Computed values

| crystal | space group | system | functional | result |
|---|---|---|---|---|
| ordered Mg0.8Zn0.2S0.6Se0.4 | R3m | ε_biax = +1% in the (0001) plane | GGA-PBEsol | lowest optical phonon at the zone centre (negative if imaginary) 35.31 cm⁻¹; mean electronic relative permittivity 4.839; long-wavelength refractive index (mean over directions) 2.200; birefringence (extraordinary less ordinary index) -0.060 |
| beryllium cadmium mercury selenide (BeCdHgSe3) | Cm | - | GGA-PBEsol | lowest optical phonon at the zone centre (negative if imaginary) 30.92 cm⁻¹; mean lattice thermal conductivity at 300 K 2.264 W/(m K); mean lattice thermal conductivity at 300 K with a single isotope of each element 2.286 W/(m K) |
| RbAu3Si | R3m | +0.5% biaxial strain in the (11-20) plane | N12 | lowest optical phonon at the zone centre (negative if imaginary) 36.48 cm⁻¹ |
| ordered Ga0.5Al1.5NSb | Cmm2 | - | r2SCAN meta-GGA | lowest optical phonon at the zone centre (negative if imaginary) -94.13 cm⁻¹ |